DFT results

AsC2GaTi4 (P-6m2, no. 187), Nb-on-Ti substitution (Nb_Ti) (site 2 of 2), 1 in 16 by r2SCAN+SOC => electronic density of states near the Fermi level (within about 0.4 eV) 0.455 states/eV per atom
iron iridium cobalt silicide (Fe4IrCoSi2) (P-4m2, no. 115), Al-on-Si substitution (Al_Si), 1 in 8 by r²SCAN => electronic density of states near the Fermi level (within about 0.4 eV) 0.430 states/eV per atom, spin polarisation of the electronic states near the Fermi level -5.02 %, total spin moment ms of the cell 40.75 μ_B, maximum local spin moment 2.886 μ_B
Ti4Ta3NbC8 (P-1), neutral Nb-on-Ta antisite (site 1 of 2), 32-atom cell by BEEF-vdW => electronic density of states near the Fermi level (within about 0.4 eV) 0.311 states/eV per atom
Rh-Pt-Al compound Rh2PtAl (I-4m2, no. 119), In-on-Al substitution (In_Al), 1 in 8 by HSE => electronic density of states near the Fermi level (within about 0.4 eV) 0.719 states/eV per atom
Ba-Pd-Cu-Al compound Ba2PdCuAl6 (R-3m, no. 166) by WC => electronic density of states near the Fermi level (within about 0.4 eV) 0.312 states/eV per atom
RuRh2Ga3 (P4/mmm), neutral Ru-on-Rh antisite, 24-atom cell by TM => electronic density of states near the Fermi level (within about 0.4 eV) 0.375 states/eV per atom
lanthanum nickel antimonide (La5Ni2Sb) (Fmmm, no. 69), Sn-on-Sb substitution (Sn_Sb), 1 in 4 by SOGGA => electronic density of states near the Fermi level (within about 0.4 eV) 1.240 states/eV per atom
Sr4YSe5 (I4/m) by N12 => electronic density of states near the Fermi level (within about 0.4 eV) 0.266 states/eV per atom
MoSi2-type Ti2Pd (I4/mmm) by LDA => electronic density of states near the Fermi level (within about 0.4 eV) 0.798 states/eV per atom
Pt-In compound Pt3In7 (Im-3m, no. 229), Cu-on-In substitution (Cu_In) (4-fold site), 1 in 28 by HSEsol => electronic density of states near the Fermi level (within about 0.4 eV) 0.225 states/eV per atom
Sb2SiZr6 (P31m, no. 157), Ta-on-Zr substitution (Ta_Zr) (12-fold site), 1 in 18 by r²SCAN => electronic density of states near the Fermi level (within about 0.4 eV) 0.665 states/eV per atom
titanium platinum germanide (Ti6PtGe2) (P-62m, no. 189), neutral Pt-on-Ti antisite (Pt_Ti) (6-fold site), 27-atom cell by r²SCAN => electronic density of states near the Fermi level (within about 0.4 eV) 0.879 states/eV per atom